Calculations on tetragonal IrMn2 (I4/mmm) with DFT-r2SCAN yield a ρ of 11.84 g/cm3, a crystal binding energy relative to isolated atoms of 4.92 eV atom⁻¹ and an electronic density of states at the Fermi level N(EF) of 0.329 per eV per atom.